{"formula": "orthorhombic NbPtSi", "sg": "Pnma", "case": "keeping the HfPtSi lattice", "xc": "r2SCAN", "mean nearest-neighbour distance [Å]": 2.524, "average Nb-site bond length (15 nearest neighbors) [Å]": 3.028}
{"formula": "LiMgPdSn-type CrFeCoGe", "xc": "PBEsol+SOC", "DOS within ~0.2 eV of E_F [states/eV per atom]": 0.757, "maximum site-projected spin moment [Bohr magnetons]": 1.722, "largest single-atom μ_orb (magnitude) [Bohr magnetons]": 0.030}
{"formula": "tetragonal NdTaSbO", "sg": "P4/nmm", "xc": "TM", "magnetic moment per atom [Bohr magnetons per atom]": 0.72}
{"formula": "orthorhombic La2Ti4PdRh3", "sg": "Amm2", "xc": "HSE06", "ΔH_f [eV/atom]": -0.72}
{"formula": "tetragonal BeZnGe2As4", "sg": "I-4", "case": "uniaxial [110] strain of -1%", "xc": "HSE06", "average lateral strain [%]": 0.204}
{"formula": "monoclinic ordered Zr0.5Ti0.5MoSi2", "sg": "Pm", "xc": "LDA+SOC", "DOS within ~0.2 eV of E_F [states/eV per atom]": 0.564}
{"formula": "K2PdS2", "sg": "Cmc21", "xc": "PET-OMAD-S (machine-learned potential)", "B_0 [GPa]": 34}
{"formula": "orthorhombic Rb4AuBr3", "sg": "Cmmm", "xc": "PBEsol", "shear modulus (VRH average) [GPa]": 6.43, "isotropic Young's modulus in the Voigt–Reuss–Hill (VRH) scheme [GPa]": 16.58, "maximum phonon frequency at Γ (simulation cell) [cm-1]": 91.15, "Poisson's ratio ν_H in the Hill approximation": 0.289, "polycrystalline longitudinal sound velocity [km/s]": 2.325, "transverse acoustic velocity v_T in polycrystalline form [km/s]": 1.266}